Simulation summary

- α-Ge, sulfur–vacancy pair (SGe–VGe), at the measured lattice, charge -1, spin 1/2, about Cs symmetry, nucleus: Ge with 4 Ge at 2.45 to 2.46 Å, 4.28 Å from the atom with the most spin, mean of 2 alike: PBEsol on HSE06 geometries (remark: probably depends on the cell's size; sensitive to the k-mesh; the isotropic part lacks core polarization) isotropic ⁷³Ge hyperfine coupling a -4.42 MHz, axial ⁷³Ge hyperfine coupling b (A∥ = a + 2b) -1.18 MHz